DFT results

Within DFT-r2SCAN, tetragonal Mo5SiAs2 [I4/mcm, No. 140] is found to have a calculated energy band gap of 0.00 eV.
monoclinic HfTi2O6 [C2/m, No. 12] was studied in DFT-HSE06, where its calculated energy band gap equals 4.05 eV.
rock-salt scandium monoselenide was studied in DFT-r2SCAN, where its calculated energy band gap equals 0.00 eV.
Within DFT-HSE06, rhombohedral scandium tungstate [R-3c, No. 167] is found to have a calculated energy band gap of 5.73 eV.
rhombohedral Tl3SrHgTa3O14 [R-3m, No. 166] was studied in DD-RSH-CAM with spin-orbit coupling, where its calculated energy band gap equals 2.39 eV.
Within DFT-HSE06, orthorhombic BaZnS2 [Pnma, No. 62] is found to have a calculated energy band gap of 2.87 eV.
orthorhombic Ca7Ag24CuF48 [Cmm2, No. 35] was studied in DFT-HSE06, where its calculated energy band gap equals 0.32 eV.
trigonal barium zincate [P3_121, No. 152] was studied in DFT-HSE06, where its calculated energy band gap equals 3.93 eV.